Compound  Space group  System  Functional  Remark  Principal component of the sodium-23 hyperfine interaction closest to zero [MHz]  Intermediate-magnitude principal value of the ²³Na hyperfine tensor [MHz]  Largest-magnitude principal value of the ²³Na hyperfine tensor [MHz]
β-gallium oxide  C2/m  sodium at the gallium position, charge -1, spin 1/2, on the Ga site with 6 O at a mean 2.00 Å, about C1 symmetry, nucleus: Na with 6 O at 2.11 to 2.28 Å, part of the defect, 2.28 Å from the atom with the most spin  hybrid DFT (HSE06)  the isotropic part lacks core polarization  2.32  -6.08  -6.11